Simulation summary

bare anatase TiO2(101) after fluorine-for-oxygen substitution (2.6 O nm⁻² replaced, F:O exchange ratio 2:1), 1.16 nm² cell | r²SCAN+rVV10 (remark: from a provisional projection) | mean F-Ti ICOHP for added fluorine bonded to 2 Ti -3.25 eV | ⟨ICOBI⟩(F–Ti), added F, CN_Ti = 2 0.40
initially bare TiN(100), after adsorbing 8.4 F per nm², 0.71 nm² cell | r²SCAN+rVV10 (remark: from a provisional projection) | mean F-Ti ICOHP for added fluorine bonded to 1 Ti -6.66 eV | ⟨ICOBI⟩(F–Ti), added F, CN_Ti = 1 0.98